When the reaction Zr(NH3)* + NH3(g) → Zr(NH3)2* at a top Zr atom (originally bonded to 6 F) on ZrF₄ in amorphous form (lateral cell area of 1.39 nm²) is calculated with HSE06-D3(BJ)//r²SCAN+rVV10 (remark: not checked against measurements; one site of one small amorphous model), the ligand-uptake reaction energy is -1.29 eV. We ran ωB97M-V//r²SCAN+rVV10 on the reaction Sr* + PEt3(g) → Sr(PEt3)* at a top Sr atom (originally bonded to 7 F) on SrF₂(111) facet (lateral cell area of 1.29 nm²) (remark: not checked against measurements) and found that its ligand-uptake reaction energy is -0.75 eV. When the reaction Hf* + pyridine(g) → Hf(py)* (py = pyridine) at a top Hf atom (originally bonded to 6 F) on HfOF₂ in amorphous form (lateral cell area of 1.39 nm²) is calculated with RPBE//r²SCAN+rVV10 (remark: not checked against measurements; a state may be metastable; one site of one small amorphous model), the ligand-uptake reaction energy is -0.41 eV. We ran ωB97M-V//r²SCAN+rVV10 on the reaction Si(acac)3* + Hacac(g) → Si(acac)4* + H* (on O) at a top Si atom (originally bonded to 4 O) on a-SiO₂ carrying 1.4 free OH nm⁻² (lateral cell area of 1.45 nm²) (remark: not checked against measurements; a state may be metastable; another Si also takes a fifth neighbour, which the equation doesn't show; crowded by its periodic images; one patch of a glass that a learned potential made; the site is in a strained three-membered ring; the surface is metastable, as it has a lower form) and found that its ligand-uptake reaction energy is -0.81 eV. When the reaction AlCl3* + NH3(g) → AlCl3(NH3)* at a top Al atom (originally bonded to 3 O) on bare amorphous Al2O3 (1.11 nm² cell) is calculated with HSE06-D3(BJ)//r²SCAN+rVV10 (remark: not checked against measurements; a state may be metastable; one patch of a glass that a learned potential made), the ligand-uptake reaction energy is -0.91 eV. When the reaction CaCl2(py)* + pyridine(g) → CaCl2(py)2* (py = pyridine) at a top Ca atom (originally bonded to 5 O) on pristine CaO(100) surface (lateral cell area of 1.37 nm²) is calculated with rev-vdW-DF2//r²SCAN+rVV10 (remark: not checked against measurements; a state may be metastable; crowded by its periodic images), the ligand-uptake reaction energy is -0.07 eV. We ran HSE06-D3(BJ)//r²SCAN+rVV10 on the reaction Hf(SCH3)2* + Cl* + CH3SH(g) → Hf(SCH3)3* + HCl(g) at a top Hf atom (originally bonded to 4 O and 3 Cl) on Cl-terminated m-HfO₂(1̄11) (9.2 Cl nm⁻²) (lateral cell area of 1.31 nm²) (remark: not checked against measurements; includes the strain of a crowded layer; may include a rearrangement of the surface) and found that its ligand-uptake reaction energy is 0.24 eV. When the reaction PdBr* + Cl* + HBr(g) → PdBr2* + HCl(g) at a top Pd atom (originally bonded to 4 Cl) on α-PdCl₂(110) surface (lateral cell area of 1.55 nm²) is calculated with rev-vdW-DF2//r²SCAN+rVV10 (remark: not checked against measurements), the ligand-uptake reaction energy is -0.28 eV. When the reaction Ca(CO)* + CO(g) → Ca(CO)2* at a top Ca atom (originally bonded to 7 F) on CaF2(111) (1.52 nm² cell) is calculated with ωB97M-V//r²SCAN+rVV10 (remark: not checked against measurements; a state may be metastable), the ligand-uptake reaction energy is 2.91 eV. When the reaction Mg* + F* + CH3SH(g) → Mg(SCH3)* + HF(g) at a top Mg atom (originally bonded to 5 F) on MgF₂(110) facet (lateral cell area of 1.58 nm²) is calculated with r²SCAN+rVV10 (remark: not checked against measurements), the ligand-uptake reaction energy is 1.31 eV. When the reaction Co* + F* + Hhfac(g) → Co(hfac)* + HF(g) at a top Co atom (originally bonded to 5 F) on CoF₂(110) facet (lateral cell area of 1.25 nm²) is calculated with RPBE//r²SCAN+rVV10 (remark: not checked against measurements; its electronic state is in doubt), the ligand-uptake reaction energy is 0.64 eV. When the reaction Ga* + TMEDA(g) → Ga(TMEDA)* (TMEDA = tetramethylethylenediamine) at the added Ga atom (originally bonded to 6 F) on GaF3(01-12) with one added GaF3 unit (2.01 nm² cell) is calculated with RPBE//r²SCAN+rVV10 (remark: not checked against measurements), the ligand-uptake reaction energy is -1.97 eV.